Calculated properties

| formula | space group | theory | result |
|---|---|---|---|
| double perovskite Ca2CrMoO6 | - | r²SCAN+U | electron effective mass at 4° from c* 0.78 m₀; electron effective mass along b 2.9 m₀; m_e* (4° from [100]) 3.0 m₀ |
| CrI6NaRb2 | C2/m, monoclinic | r²SCAN+U+rVV10 | m_e* (2° from [100]) 1.6 m₀; electron effective mass along b 4.0 m₀; electron effective mass at 2° from c* 24 m₀ |
| Br3I4Rb8 | C2/m, monoclinic | r²SCAN+rVV10 | m_e* (3° from [100]) 1.8 m₀; conduction-band effective mass normal to that direction 0.72 m₀ |
| Co3Cr3O16Te2 | Cm, monoclinic | r²SCAN+U | electron effective mass along b 2.5 m₀; electron effective mass along [100] 3.5 m₀; electron effective mass m_e* along the c direction 25 m₀ |
| IrMoSe4 | P1, triclinic | r²SCAN+rVV10 | electron mass 21° off the [10−1] direction 1.6 m₀; electron mass 8° off the [101] direction 3.1 m₀; m_e* at 12° from the (010) plane normal 4.6 m₀ |
| AuBr4Mn | P-1, triclinic | r²SCAN+U+rVV10 | electron mass 6° off the [111] direction 0.35 m₀; electron mass 9° off the [11−1] direction 6.7 m₀; effective mass of electrons in the [1−10] direction 13 m₀ |
| Ca5F2N4Ta | Amm2, orthorhombic | r²SCAN | electron effective mass m_e* along the c direction 0.89 m₀; electron effective mass along [100] 1.2 m₀; electron effective mass along b 1.3 m₀ |